{"formula": "PdSrF₆", "sg": "R-3m", "xc": "r2SCAN+rVV10", "volume [Å³/atom]": 12.8}
{"formula": "CoKCsO₃", "sg": "Ama2", "xc": "r2SCAN", "density [g/cm³]": 3.87, "energy above competing phases [meV/atom]": 28, "cohesive energy [eV/atom]": 3.92}
{"formula": "V₅AlO₁₀", "sg": "P-1", "xc": "r2SCAN+U", "volume [Å³/atom]": 10.0}
{"formula": "Os₂VTa", "sg": "Fm-3m", "xc": "PBE", "volume [Å³/atom]": 15.1}